Simulation summary

Crystal; Space group; Case; measured; Functional; Remark; Result
wurtzite CdSe; P6_3mc; -; hole mass = 0.6 m_e; PBEsol; -; hole conductivity effective mass (directional harmonic mean) 0.167 m₀
Sc2AlGa3N6; P2/m; -; -; LDA; doubtful; hole conductivity effective mass (directional harmonic mean) 0.587 m₀
GeSi3O8; Cmmm; -; -; r2SCAN; -; hole conductivity effective mass (directional harmonic mean) 1.317 m₀
In3GaSe4; -; atomically thin sheet, in-plane uniaxial ε = +4.8%, ⊥ shortest lattice translation, other dimensions kept constant; -; PBE; doubtful; hole conductivity effective mass (directional harmonic mean) 2.037 m₀
AuTeI; P21/c; -; -; PBE+D3(BJ); doubtful; hole conductivity effective mass (directional harmonic mean) 1.215 m₀
Ca2TiSnO6; P4/mmm; -; -; PBEsol; doubtful; hole conductivity effective mass (directional harmonic mean) 1.159 m₀
LaKO2; P6_3/mmc; -; -; PBEsol; doubtful; hole conductivity effective mass (directional harmonic mean) 1.436 m₀
PbGeSSe; Pmc2_1; -; -; LDA; -; hole conductivity effective mass (directional harmonic mean) 0.476 m₀
SnSi7C8; P3m1; +1.2% (0001) biaxial strain; -; GFN1-xTB (tight binding); -; "hole conductivity effective mass (directional harmonic mean) 1.429 m₀; ΔE vs. the undeformed cell 4.976 meV/atom; average in-plane stress (tensile positive) 5.646 GPa"
Cd2MnTe3; Cm; uniaxial strain ∥ [010]: +3%, transverse dimensions constant; -; LDA; doubtful; hole conductivity effective mass (directional harmonic mean) 0.620 m₀
AlBN2; Pmm2; -; -; GLLB-SC; doubtful; hole conductivity effective mass (directional harmonic mean) 1.105 m₀
ZrGeSi2O8; C2/m; +2.4% (001) biaxial strain; -; PBE; -; hole conductivity effective mass (directional harmonic mean) 1.617 m₀
Rb2KInF6; Fm-3m; -; -; PBEsol; -; hole conductivity effective mass (directional harmonic mean) 2.104 m₀
monoclinic HfO2; P21/c; -3% biaxial strain in the (001) plane; -; PBEsol; doubtful; "hole conductivity effective mass (directional harmonic mean) 2.068 m₀; ΔE vs. the undeformed cell 28.94 meV/atom"
ZnBi2Te4; -; atomically thin sheet, under an in-plane biaxial strain of +3.6%; -; PBE; doubtful; hole conductivity effective mass (directional harmonic mean) 1.538 m₀
ScYAl2O6; R3; -; -; PBEsol; doubtful; hole conductivity effective mass (directional harmonic mean) 2.391 m₀
CsAgO; Cmcm; -; -; PBEsol; -; "hole conductivity effective mass (directional harmonic mean) 0.654 m₀; polycrystalline shear modulus in the Voigt-Reuss-Hill approximation 4.25 GPa; Young's modulus (Voigt–Reuss–Hill average) 11.98 GPa; polycrystalline Poisson's ratio ν (Hill average) 0.410; polycrystalline longitudinal elastic wave velocity v_l 2.394 km/s"
Li8SiGeO8; Amm2; -; -; PBEsol+U; -; hole conductivity effective mass (directional harmonic mean) 2.886 m₀
GeSi7C8; P3m1; +2% uniaxial strain along [0001]; -; r2SCAN+rVV10; -; "hole conductivity effective mass (directional harmonic mean) 0.572 m₀; ΔE vs. the undeformed cell 7.026 meV/atom; uniaxial tensile stress (negative in compression) 10.71 GPa"
CuInBr4; C2/m; -; -; PBE+D3(BJ); doubtful; hole conductivity effective mass (directional harmonic mean) 1.974 m₀
Pb3CdSe4; C2/m; +3% (100) biaxial strain, out-of-plane dimension fixed; -; PBEsol; doubtful; hole conductivity effective mass (directional harmonic mean) 0.242 m₀
YLuAl2O6; I-42m; -; -; r2SCAN; doubtful; hole conductivity effective mass (directional harmonic mean) 1.327 m₀
Mg2HfGeO6; R3; -; -; PBE; doubtful; hole conductivity effective mass (directional harmonic mean) 1.753 m₀
HfGeSi2O8; Pmmm; under an applied pressure of 10 GPa; -; PBEsol; -; hole conductivity effective mass (directional harmonic mean) 1.641 m₀
Sb2OTe2; -; atomically thin sheet, under an in-plane biaxial strain of +1.5%; -; PBE+D3(BJ); -; hole conductivity effective mass (directional harmonic mean) 0.486 m₀
cubic CsGeCl3; -; -; -; TASK; -; hole conductivity effective mass (directional harmonic mean) 0.104 m₀
Ca2ZrSnO6; P4/mmm; -; -; AM05; doubtful; hole conductivity effective mass (directional harmonic mean) 1.400 m₀
ScGaAl2N4; Cm; -; -; PBEsol; -; "hole conductivity effective mass (directional harmonic mean) 2.250 m₀; polycrystalline shear modulus in the Voigt-Reuss-Hill approximation 78.98 GPa; Young's modulus (Voigt–Reuss–Hill average) 206.5 GPa; polycrystalline Poisson's ratio ν (Hill average) 0.307; polycrystalline longitudinal elastic wave velocity v_l 8.409 km/s"
Cs2PbCdCl6; P4/mmm; -; -; PBEsol; -; hole conductivity effective mass (directional harmonic mean) 0.241 m₀
BiSb3Se3Te3; -; atomically thin sheet, under an in-plane biaxial strain of +1.2%; -; PBE; -; hole conductivity effective mass (directional harmonic mean) 0.729 m₀
Sr2HfSiO6; Fm-3m; -; -; r2SCAN+D3(BJ)-ATM; doubtful; hole conductivity effective mass (directional harmonic mean) 1.161 m₀
GeSi2N4; Pm; +2% (001) biaxial strain, out-of-plane dimension fixed; -; vdW-DF-cx; -; hole conductivity effective mass (directional harmonic mean) 1.148 m₀